Calculations on V_Se⁰ (next to 6 Pb) in Pb2SnSe3 (#164) (24-atom cell, from the pure elements) with DFT-PBE (remark: doubtful: it includes the strain energy of another functional's geometry) yield a defect formation enthalpy ΔHf of 1.81 eV.

Calculations on the (100) surface of NiSi2 (I4/mcm) (5.5 Å film) with DFT-PBEsol yield a surface energy γ of 1.40 J/m².